When BaFNiP in P4/nmm (+0.8% biaxial strain in the (001) plane) is calculated with PET-MAD-S 1.6 (machine-learned potential), the ΔE vs. the undeformed cell is 0.776 meV atom⁻¹ and the mean in-plane stress (negative in compression) is 0.822 GPa.
When C<sub>4</sub>SiTa<sub>2</sub>W in P3m1 (-1.6% biaxial strain in the (0001) plane) is calculated with GGA-PBEsol, the volume is 12.4 Å³ per atom.
When CInTa<sub>2</sub> in R3m is calculated with HSE06, the min. optical phonon freq. at Γ (imag. as negative) is 81.57 cm⁻¹.
We ran HSE06 on CaI<sub>6</sub>Sr<sub>2</sub> in P-62m and found that its calculated E<sub>g</sub> is 3.77 eV.
We ran HSE06 on CuSnBi in P63mc (at 2 GPa) (remark: doubtful: it relaxed to a cell whose proportions differ from the given one's by over 8%; without LO-TO splitting) and found that its ω<sub>max</sub>(Γ) is 158 cm⁻¹.
We ran r²SCAN on CoTa<sub>2</sub>W<sub>2</sub> in I4/mmm (remark: not the ground state) and found that its min. optical phonon freq. at Γ (imag. as negative) is 101.1 cm⁻¹.
We ran GGA-PBEsol on NaRbKAs in F-43m (remark: without LO-TO splitting) and found that its ω<sub>max</sub>(Γ) is 126 cm⁻¹.
When Al<sub>3</sub>Bi<sub>2</sub>GaSb<sub>2</sub> in Fmm2 (-1% uniaxial strain along [010]) is calculated with HSE06 (remark: without LO-TO splitting), the ω<sub>max</sub>(Γ) is 325 cm⁻¹.